DFT results

CuRh3Ti2 in P4/mmm, No. 123 was studied in r²SCAN, where its formation energy from the elements equals -0.70 eV per atom.
Within r²SCAN+rVV10, PbCN2 in R-3m, No. 166 is found to have a formation energy from the elements of 0.07 eV per atom.
Within r²SCAN, PdSi15B8P8 in C2, No. 5 is found to have a formation energy from the elements of -0.15 eV per atom.
Within HSE, Nb4Ta4Ag7NaO24 in I4mm, No. 107 is found to have a formation energy from the elements of -2.08 eV per atom.
FeCe2O5 in Pnma, No. 62 was studied in r²SCAN+U, where its formation energy from the elements equals -3.13 eV per atom.
ZrLi2I6 in P-31c, No. 163 (no spin) was studied in r²SCAN+rVV10, where its formation energy from the elements equals -1.19 eV per atom.
Au3Pt2Y in Imm2, No. 44 was studied in r²SCAN, where its formation energy from the elements equals -0.65 eV per atom.
Ga2Ni4Ca in I4/mcm, No. 140 was studied in r²SCAN, where its formation energy from the elements equals -0.36 eV per atom.